Simulation summary

crystal, symmetry, system, method, remark, result
WC-type molybdenum monocarbide, -, -1% biaxial strain parallel to (0001), PET-OMAD-S (machine-learned potential), -, lowest q = 0 optical phonon frequency ν_opt (minus sign if imaginary) 592.4 cm-1
tetragonal Ba2SrSnO, "P4/mmm, No. 123", -, DFT-LDA, -, lowest q = 0 optical phonon frequency ν_opt (minus sign if imaginary) 49.58 cm-1
tetragonal CaAgCuSi2, "I-4m2, No. 119", at 1.5 gigapascals, r2SCAN meta-GGA, -, lowest q = 0 optical phonon frequency ν_opt (minus sign if imaginary) 109.0 cm-1
hexagonal LuTiAl6, "P-6m2, No. 187", -, PET-OMat-S (machine-learned potential), -, lowest q = 0 optical phonon frequency ν_opt (minus sign if imaginary) 132.1 cm-1
YCu2Al, R-3m, -, GGA-PBEsol, -, lowest q = 0 optical phonon frequency ν_opt (minus sign if imaginary) 119.7 cm-1; phonon contribution to the basal-plane electrical resistivity at room temperature 11.70 μΩ·cm; c-axis resistivity due to electron-phonon scattering at room temperature 27.23 μΩ·cm; total EPC strength λ 0.300; mean free path l_e of conduction electrons at room temperature 9.932 nm
SiGe9, I-4m2, -, HSE06 hybrid DFT, -, lowest q = 0 optical phonon frequency ν_opt (minus sign if imaginary) 67.38 cm-1
tetragonal Sc2AuIn, "P4/mmm, No. 123", -, HSE06 hybrid DFT, -, lowest q = 0 optical phonon frequency ν_opt (minus sign if imaginary) 69.00 cm-1
monoclinic BiSbSeTe2, "P2/m, No. 10", uniaxial strain ∥ [010]: -1.5%, r²SCAN+D3(BJ), -, lowest q = 0 optical phonon frequency ν_opt (minus sign if imaginary) 40.11 cm-1
CuAl2-type Ta2Ni, -, "biaxially strained by +3% in the (001) plane, cell otherwise fixed", r2SCAN meta-GGA, -, lowest q = 0 optical phonon frequency ν_opt (minus sign if imaginary) 67.43 cm-1
tetragonal Ta3Nb4, "I4/mmm, No. 139", -1.6% biaxial strain parallel to (001), PET-OMAD-S (machine-learned potential), -, lowest q = 0 optical phonon frequency ν_opt (minus sign if imaginary) 39.43 cm-1
Ga2Te5, Cmc21, -, PET-OMat-S+D3(BJ) (machine-learned potential), -, lowest q = 0 optical phonon frequency ν_opt (minus sign if imaginary) 20.38 cm-1
Ti2Co3Al, R-3m, -, PET-OMat-S (machine-learned potential), -, lowest q = 0 optical phonon frequency ν_opt (minus sign if imaginary) 73.10 cm-1
SnNi3Ge2, P6/mmm, -, GGA-PBEsol, -, lowest q = 0 optical phonon frequency ν_opt (minus sign if imaginary) 62.02 cm-1
Pd7In, I4/mmm, "+3% uniaxial strain along [100], other dimensions held", GFN1-xTB (tight binding), -, lowest q = 0 optical phonon frequency ν_opt (minus sign if imaginary) 66.83 cm-1
monoclinic iodine bromide, "P21/c, No. 14", -, HSE06+D3(BJ), doubtful: it relaxed to a cell whose proportions differ from the given one's by over 8%, lowest q = 0 optical phonon frequency ν_opt (minus sign if imaginary) 18.68 cm-1
rhombohedral BaSrAsI, "R3m, No. 160", "biaxially strained by +1.6% in the (11-20) plane, cell otherwise fixed", HSE06 hybrid DFT, -, lowest q = 0 optical phonon frequency ν_opt (minus sign if imaginary) 43.27 cm-1
hexagonal Al4SiC4, "P63mc, No. 186", -, HSE06 hybrid DFT, -, lowest q = 0 optical phonon frequency ν_opt (minus sign if imaginary) 84.54 cm-1
orthorhombic Ti4CuAg, "Cmmm, No. 65", -, SevenNet-0 (machine-learned potential), -, lowest q = 0 optical phonon frequency ν_opt (minus sign if imaginary) 112.9 cm-1
tetragonal MgBe2ZnS4, "P-42m, No. 111", "biaxially strained by +2% in the (001) plane, cell otherwise fixed", r2SCAN meta-GGA, -, lowest q = 0 optical phonon frequency ν_opt (minus sign if imaginary) 120.2 cm-1
SrCdS2O8, R-3, -, SevenNet-0 (machine-learned potential), -, lowest q = 0 optical phonon frequency ν_opt (minus sign if imaginary) 55.06 cm-1
L21 NbRu2Al, -, "+1.5% [111] uniaxial strain, lateral dimensions fixed", r2SCAN meta-GGA, -, lowest q = 0 optical phonon frequency ν_opt (minus sign if imaginary) 193.4 cm-1
rhombohedral CsRb2BiF6, "R3, No. 146", -, r2SCAN meta-GGA, -, lowest q = 0 optical phonon frequency ν_opt (minus sign if imaginary) 60.90 cm-1
orthorhombic Ag2In, "Cmcm, No. 63", +1.5% biaxial strain parallel to (001), SevenNet-0 (machine-learned potential), -, lowest q = 0 optical phonon frequency ν_opt (minus sign if imaginary) 47.95 cm-1
monoclinic Cu2SbAsS8, "C2, No. 5", -, rVV10, -, lowest q = 0 optical phonon frequency ν_opt (minus sign if imaginary) 50.24 cm-1